Simulation summary

Calculations on the Pt_Pd defect in palladium copper nitride PdCu3N (Pm-3m, #221) (1 in 8) with DFT (LDA) (remark: doubtful: it includes the strain energy of another functional's geometry) yield a substitution energy of 0.37 eV. With PET-OMAD-S (machine-learned potential), we obtain for the Au_Cu defect (next to 4 Ag and 8 Al) in Ag-Cu-Al compound AgCu3Al12 (Fmmm, #69) (1 in 6) a substitution energy of -0.37 eV. Calculations on Ge substituting for Si in Pd2Si (P4/nmm) (1 in 8) with DFT (LDA) (remark: doubtful: it includes the strain energy of another functional's geometry) yield a substitution energy of 0.50 eV. With PET-OMat-S (machine-learned potential), we obtain for the Se_S defect (site 3 of 4) in magnesium molybdenum sulfide MgMo3S4 (P-1, #2) (1 in 16) a substitution energy of 0.35 eV. Calculations on the Co_Cr defect in Cr-Ga-Al compound CrGaAl2 (I4/mmm, #139) (1 in 8) with MACE-MPA-0 (machine-learned potential) yield a substitution energy of -0.25 eV. Calculations on the Cd_Ga defect in Y-Pd-Ga compound Y3Pd4Ga4 (C2/m, #12) (1 in 12) with DFT-HSE06 (remark: doubtful: it includes the strain energy of another functional's geometry) yield a substitution energy of 0.88 eV. Calculations on the P_S defect (6-fold site) in niobium tin sulfide Nb6SnS8 (P-3, #147) (1 in 16) with DFT-PBEsol yield a substitution energy of 0.55 eV. With DFT-HSE06, we obtain for the Ba_Cs defect in cesium potassium gold antimonide CsK2Au3Sb2 (R-3m, #166) (1 in 4) (remark: doubtful: it includes the strain energy of another functional's geometry) a substitution energy of 0.15 eV. With DFT-r2SCAN, we obtain for the Sn_Ga defect in AgGa2AsSe2 (I-4m2, #119) (1 in 10) a substitution energy of 1.33 eV. Calculations on Ru substituting for V in zircon-type LuVO4 (I41/amd) (1 in 6) with DFT-HSE06 (remark: doubtful: it includes the strain energy of another functional's geometry) yield a substitution energy of 7.54 eV. Calculations on the Al_Hg defect (site 2 of 2) in cadmium mercury telluride CdHg4Te5 (Cm, #8) (1 in 12) with DFT-PBEsol (remark: doubtful) yield a substitution energy of -0.07 eV. Calculations on the Ni_Au defect in gold thallium sulfide AuTlS2 (P4/mbm, #127) (1 in 8) with r2SCAN+rVV10 yield a substitution energy of -0.41 eV. Calculations on P substituting for Se (next to 3 Zr) in Hf2ZrSe2Te4 (P3m1) (1 in 8) with r2SCAN+D3(BJ) yield a substitution energy of 1.57 eV. Calculations on the Al_Ge defect in strontium rhodium germanide Sr2Rh5Ge4 (Fmmm, #69) (1 in 12) with DFT-r2SCAN yield a substitution energy of -0.29 eV. Calculations on the Ge_Bi defect in Ba-Cu-Bi compound BaCuBi (P6_3/mmc, #194) (1 in 8) with DFT-PBEsol yield a substitution energy of 0.56 eV. With DFT-r2SCAN, we obtain for Sc substituting for Ti in TiNb4WC4 (P-1) (1 in 4) a substitution energy of 0.21 eV. With PBEsol+D3(BJ), we obtain for the Ga_Si defect (site 1 of 4) in PbSi2C3 (P3m1, #156) (1 in 12) (remark: doubtful: it includes the strain energy of another functional's geometry) a substitution energy of 1.19 eV. Calculations on the Ge_Cd defect in Cu2CdSiS4 (Pmn2_1, #31) (1 in 4) with PET-OMAD-S (machine-learned potential) yield a substitution energy of 1.32 eV. Calculations on the Ba_K defect in francium potassium chloride FrKCl2 (R-3m, #166) (1 in 7) with DFT-PBEsol yield a substitution energy of 0.31 eV. Calculations on the Rh_Ta defect in 2H-TaS2 (1 in 8) with vdW-DF3-opt1 (remark: doubtful: it includes the strain energy of another functional's geometry) yield a substitution energy of 1.62 eV. Calculations on Cd substituting for V in MgVO3 (Cmcm) (1 in 8) with DFT-HSE06 yield a substitution energy of 6.86 eV. Calculations on the Se_Cu defect (site 1 of 2) in luzonite Cu3AsS4 (1 in 12) with r2SCAN+D4 yield a substitution energy of 2.43 eV. Calculations on Sb substituting for Te (site 3 of 3) in Pt5Se7Te3 (P1) (1 in 6) with r2SCAN+rVV10 (remark: doubtful: it includes the strain energy of another functional's geometry) yield a substitution energy of -0.06 eV. Calculations on the Hf_Ti defect in Ti-W compound TiW2 (Fd-3m, #227) (1 in 8) with r2SCAN-L yield a substitution energy of -0.63 eV. With PET-OMat-S+D3(BJ) (machine-learned potential), we obtain for the Zr_Hf defect in HfTiSi2O8 (Pm, #6) (1 in 4) a substitution energy of 0.53 eV. Calculations on the Cd_In defect (site 1 of 3) in indium gallium antimonide In5GaSb6 (Pmm2, #25) (1 in 20) with DFT-HSE06 (remark: doubtful: it includes the strain energy of another functional's geometry) yield a substitution energy of 0.53 eV. With r2SCAN+rVV10, we obtain for the Pb_Ga defect in Cr2GaC MAX phase (1 in 8) (remark: doubtful: the cells may be in different spin or electronic states, so their differences needn't come from the stated change) a substitution energy of 0.33 eV. With MS-B86bl, we obtain for the Pt_Co defect in Nb-Fe-Co compound Nb2Fe3Co (R-3m, #166) (1 in 4) (remark: doubtful: it includes the strain energy of another functional's geometry) a substitution energy of -0.72 eV. With r2SCAN+rVV10, we obtain for the In_Cu defect in stannite Cu2ZnGeSe4 (1 in 10) a substitution energy of 0.92 eV. Calculations on the F_O defect in BaSr3Sb2O (I4mm, #107) (1 in 5) with r2SCAN+D3(BJ) yield a substitution energy of 0.34 eV. Calculations on Cd substituting for Si in Pt2Si (I4/mmm) (1 in 8) with r2SCAN-L (remark: doubtful: it includes the strain energy of another functional's geometry) yield a substitution energy of 1.96 eV. With DFT-r2SCAN, we obtain for the Li_Ag defect in chalcopyrite AgGaTe2 (1 in 8) a substitution energy of -1.63 eV.